rhombohedral Ga$_2$Al$_3$ (R-3m, #166), aluminum-site lead (next to 6 Al and 6 Ga), 1 in 21 by DFT-PBEsol => energy of substitution 0.94 eV
orthorhombic Ti$_2$NbRuAl$_4$ (Pmmm, #47), niobium-site tantalum, 1 in 4 by DFT-PBEsol => energy of substitution 0.22 eV
tetragonal TaNb$_2$Al (P4/mmm, #123), tantalum-site zirconium, 1 in 8 by DFT-r2SCAN => energy of substitution 0.40 eV
monoclinic LiNbO$_3$ (Pm, #6), niobium-site rhenium, 1 in 6 by DFT-PBEsol (remark: doubtful: two programs disagree under PBEsol) => energy of substitution 4.78 eV
GeSi7 (P-4m2), Co substituting for Si (site 3 of 4), 1 in 28 by revTPSS (remark: doubtful: it includes the strain energy of another functional's geometry) => energy of substitution 1.82 eV
trirutile MgTa$_2$O$_6$, tantalum-site cadmium, 1 in 8 by r2SCAN+D3(BJ)-ATM => energy of substitution 12.64 eV
tetragonal RuCuAl$_3$ (I4mm, #107), ruthenium-site nickel, 1 in 5 by DFT-PBEsol => energy of substitution 0.80 eV
monoclinic AsS$_2$ (P2$_1$, #4), sulfur-site germanium (site 1 of 8), 1 in 16 by rVV10 => energy of substitution 1.66 eV